Formula & Symmetry & Theory & Energy relative to the composition-weighted average of Pd$_2$ZnSi$_2$ and Ag$_2$ZnSi$_2$ in their C2/m forms [meV atom⁻¹] \\
\hline
silver palladium zinc silicide AgPdZnSi$_2$ & C2, monoclinic & RPA@r²SCAN & 2.966 \\